Calculations on SiGe<sub>2</sub>C (space group P-4m2) (+1.5% [100] uniaxial strain, lateral dimensions fixed) with DFT (PBEsol) yield a lowest Γ-point phonon frequency excluding acoustic modes (imaginary reported as negative) of 118.9 cm⁻¹.

Calculations on NbTaTiN<sub>3</sub> (space group Imm2) with DFT (PBE) yield a heat of formation of -1.21 eV/atom.

Calculations on CdHgSTe (space group R3m) with PET-OMat-S (machine-learned potential) yield a lowest Γ-point phonon frequency excluding acoustic modes (imaginary reported as negative) of 26.51 cm⁻¹.

Calculations on B2 PtSc with DFT (PBE) yield a bulk modulus B<sub>0</sub> of 138 GPa.

Calculations on ordered Hf<sub>0.5</sub>Ti<sub>0.5</sub>Si<sub>2</sub> (space group Amm2) with DFT (PBE) yield a cell length a of 3.616 Å, a length of lattice vector b of 3.612 Å, a c of 14.13 Å, a density of 6.093 g cm⁻³, a mean nearest-neighbour (NN) spacing of 2.537 Å and a shortest bond length from Hf to its first coordination sphere of 2.681 Å.

With DFT (PBEsol), we obtain for SnAgAu<sub>2</sub> (space group Amm2) (ε_[001] = +4.5%, uniaxial) a DOS within ~0.2 eV of E<sub>F</sub> of 0.283 states/eV per atom and a uniaxial normal stress (compression negative) of 1.100 GPa.

With AM05, we obtain for Nb<sub>2</sub>Se<sub>5</sub> (space group I4/mmm) (under 2 GPa pressure) a V/N of 37.5 A^3/atom.

Calculations on ordered GeSe<sub>0.25</sub>Te<sub>0.75</sub> (space group C2/m) with PET-MAD-S 1.6 (machine-learned potential) yield a heat of formation of -0.03 eV/atom.

With DFT (PBE), we obtain for CoPd (space group P-6m2) a ħω_p,c of 5.867 eV, a ρ × λ (directional average) of 7.111 10⁻¹⁶ Ω m², a resistivity–mean free path product in the basal plane of 6.723 10⁻¹⁶ Ω m² and a ρλ along the c-axis of 8.039 10⁻¹⁶ Ω m².

With DFT (PBE), we obtain for Ba2Hf2N3F3 (space group P-4m2) a m<sub>e</sub>* of 0.53 mₑ.

With DFT (PBEsol), we obtain for Co<sub>3</sub>Ru<sub>4</sub> (space group R-3m) a net magnetization of 0.35 μ_B/atom.

Calculations on Zn<sub>2</sub>Ge<sub>3</sub>Pb<sub>3</sub>O<sub>8</sub> (space group P4mm) with rev-vdW-DF2 yield a density of 6.806 g cm⁻³, a mean nearest-neighbour (NN) spacing of 2.124 Å, a cell length a of 3.867 Å, a c of 17.91 Å and a ⟨d⟩ from the Pb site to its 4 NNs of 2.313 Å.

With DFT (PBEsol), we obtain for YScSi2O7 (space group C2) a ⟨d⟩ from the Sc site to its 6 NNs of 2.114 Å.

With DFT (PBE), we obtain for Zn<sub>4</sub>Cu (space group C2/m) (ε_[100] = +3%, uniaxial) (remark: doubtful) an elastic strain energy of 4.816 meV atom⁻¹.

Calculations on ordered Ge<sub>0.25</sub>Si<sub>0.75</sub>O<sub>2</sub> (space group C2) with PET-OMAD-S (machine-learned potential) yield a V/N of 14.7 A^3/atom.

With PBE+D3(BJ), we obtain for trigonal Se (space group P3221) (+2% biaxial strain in the (0001) plane) (remark: without LO-TO splitting) a highest Γ-point phonon frequency of 207 cm⁻¹. When unstrained Se (trigonal, P3121) is measured, the highest zone-centre phonon is 29.5 meV (A1 mode, Raman).